According to GGA-PBEsol, selenium incorporated on the nitrogen sublattice (Se_N) (next to 2 Ti and 2 Zr) in zirconium titanium nitride (ZrTi2N4) [Cmcm] (1 in every 24 substituted) has a substitutional energy of 2.18 eV.

At the MS-PBEl level, a neutral Li interstitial in ScIn2CrS6 [R3] (40-atom cell) shows a total spin moment per cell of 13 μ_B and a highest spin moment of any atom of 3.081 μ_B.